DFT results

| Crystal | Space group | Case | Functional | Remark | Result |
|---|---|---|---|---|---|
| Mg3CdO4 | R-3m | - | DFT-r2SCAN | - | electron effective mass 0.40 m_e |
| Sn2SSeTe2 | P3m1 | +2% biaxial strain parallel to (0001), zero out-of-plane strain | optB86b-vdW | - | density of states within about 0.2 eV of the Fermi level 0.368 states/eV per atom |
| Hg4SSeTe2 | P3m1 | - | DFT-r2SCAN | - | lattice constant a 4.465 Å; lattice constant c 14.63 Å; density 7.684 g/cm³; mean distance to the nearest neighbour 2.700 Å |
| LaScO2Te | I4mm | - | DFT-r2SCAN | without LO-TO splitting | highest zone-center phonon 473 cm-1 |
| Ba3Be3AsP2H3 | R3 | - | WC | doubtful: it includes the strain energy of another functional's geometry | energy of mixing from BaBePH and BaBeAsH in the P3m1 structure 0.263 meV/atom |
| InAsS | P2_1/m | +0.8% axial strain in the [100] direction | DFT-r2SCAN | - | lattice constant a 4.057 Å; lattice constant b 3.887 Å; lattice constant c 8.500 Å; density 5.516 g/cm³; mean distance to the nearest neighbour 2.534 Å; shortest distance from S to its first shell of neighbours 2.545 Å |
| In3Ga2P4Sb | R3m | - | r2SCAN+D4 | - | formation energy -0.30 eV/atom |
| Rb2Mg2SbBi | P4mm | - | PBEsol+D3(BJ) | doubtful: it includes the strain energy of another functional's geometry | formation energy -0.54 eV/atom |
| TiMoNiAl | F-43m | - | SCAN | - | density of states within about 0.2 eV of the Fermi level 1.162 states/eV per atom; mean Fermi velocity 2.372 10⁵ m/s |
| Ta2NbMo2Rh | I4/mmm | - | DFT-r2SCAN | - | formation energy -0.28 eV/atom |
| SnSTe | C2/m | -0.8% (100) biaxial strain | DFT-HSE06 | - | density of states within about 0.2 eV of the Fermi level 0.130 states/eV per atom |
| Zr4InB2Se | P-6m2 | - | DFT (LDA) | - | volume 17.8 Å³/atom |